Calculated properties

## nitrided SiO₂ layer on (001)-oriented Si, Si dangling bond (backed by three O) with added Cl (charge 0; 5.7 Å into the amorphous SiO2 from the interface; nearest its centre are Cl at 1.0 Å, Si at 1.0 Å and O at 2.1 Å) in a stack
PBEsol on HSE06 geometries results
remark: atoms' shifts narrowly missed their lab check; one small model of the interface
defect-induced initial-state O 1s CLS of a single atom at 3.3 Å from the centre of the defect: 0.04 eV
defect-induced O 1s core-level binding energy shift (initial-state approximation, mean of 2 atoms at 3.5 Å from the defect centre, lower-valued of 2 groups there): -0.04 eV
defect-induced O 1s BE shift without final-state effects (one atom 3.5 Å from the defect center, higher signed value of the 2 site types there): 0.04 eV
defect-induced initial-state O 1s CLS of a single atom at 3.6 Å from the centre of the defect: -0.17 eV
defect-induced initial-state O 1s CLS of a single atom at 3.7 Å from the centre of the defect: 0.00 eV
defect-induced initial-state Si 2p CLS of a single atom at 3.7 Å from the centre of the defect: 0.08 eV

## amorphous Al₂O₃ on an amorphous InGaZnO₄ substrate, O vacancy with added S (charge +6; 2.3 Å into the amorphous InGaZnO4 from the interface; nearest its centre are S at 0.0 Å, O at 1.5 Å and O at 1.5 Å) in a stack
PBEsol on HSE06 geometries results
remark: atoms' shifts narrowly missed their lab check; one small model of the interface; includes a wider rearrangement of the stack; an unsure alignment; atoms move off their sites; the passivant doesn't stay bonded at the defect
initial-state O 1s BE shift due to the defect for the atom with the lower of 2 distinct values 1.5 Å from its center: 1.69 eV
defect-induced O 1s BE shift without final-state effects (one atom 1.5 Å from the defect center, higher signed value of the 2 site types there): 2.15 eV
defect-induced initial-state O 1s CLS of a single atom at 1.6 Å from the centre of the defect: 2.84 eV
initial-state O 1s BE shift due to the defect for the atom with the lower of 2 distinct values 2.7 Å from its center: 0.75 eV
defect-induced O 1s BE shift without final-state effects (one atom 2.7 Å from the defect center, higher signed value of the 2 site types there): 0.92 eV
defect-induced initial-state Zn 2p CLS of a single atom at 2.7 Å from the centre of the defect: 1.38 eV

## amorphous ZrO₂ on an amorphous Al₂O₃ substrate, O vacancy (charge +2; 5.7 Å into the amorphous ZrO2 from the interface; nearest its centre are O at 0.8 Å, Zr at 1.8 Å and O at 2.0 Å) in a stack
PBEsol on HSE06 geometries results
remark: atoms' shifts narrowly missed their lab check; one small model of the interface; includes a wider rearrangement of the stack
defect-induced initial-state O 1s CLS of a single atom at 0.8 Å from the centre of the defect: 0.39 eV
defect-induced initial-state Zr 3d CLS of a single atom at 1.8 Å from the centre of the defect: 0.41 eV
defect-induced initial-state O 1s CLS of a single atom at 2.0 Å from the centre of the defect: 1.08 eV
defect-induced initial-state Zr 3d CLS of a single atom at 2.2 Å from the centre of the defect: -0.03 eV
defect-induced initial-state Zr 3d CLS of a single atom at 2.4 Å from the centre of the defect: 0.50 eV
defect-induced initial-state O 1s CLS of a single atom at 2.6 Å from the centre of the defect: 0.01 eV